First-principles data

r2SCAN+D3(BJ) gives Nb10Se3O (Amm2, No. 38) an avg. distance from Se to its 6 NNs of 2.791 Å.